Simulation summary

Os₅Hf₄P₃ (space group Amm2) | r2SCAN meta-GGA | magnetic moment 0.0 μB per atom
NiKCs₂F₆ (space group I4/mmm) | r2SCAN+U (remark: the magnetic order is undecided) | magnetic moment 0.1 μB per atom
Sn₂ZnGd (space group P4/nmm) | r2SCAN meta-GGA | magnetic moment 0.0 μB per atom
MnCaKO₄ (space group Fdd2) | r2SCAN meta-GGA (remark: the magnetic order is undecided) | magnetic moment 0.3 μB per atom